DFT results

Crystal  Symmetry  System  Method  Result  experiment
rhombohedral NaSmSe2  R-3m  -  PBEsol  unit-cell parameter a 4.205 Å; c-axis lattice parameter 20.39 Å; mass per unit volume 5.287 g/cm3; mean NN distance 2.931 Å; separation of the closest pair of atoms 2.897 Å  a = 4.202, c = 20.8 Å (NaFeO2 type)
tetragonal CaYSe2F  P4/nmm  -  r2SCAN  unit-cell parameter a 4.003 Å; c-axis lattice parameter 14.21 Å  -
trigonal Mo3VSe7Te  P3m1  substitutional antimony on the selenium site (site 7 of 7), doped with 3.57% antimony  rVV10  unit-cell parameter a 3.402 Å; c-axis lattice parameter 26.27 Å; average distance from the dopant site to its 3 nearest neighbors 2.781 Å; ΔV_atom/V_atom 0.493 %  -
hexagonal La3IrPd2Sn3  P-62m  -  r2SCAN  unit-cell parameter a 7.668 Å; c-axis lattice parameter 4.194 Å; mass per unit volume 9.158 g/cm3; mean NN distance 2.948 Å; separation of the closest pair of atoms 2.811 Å  -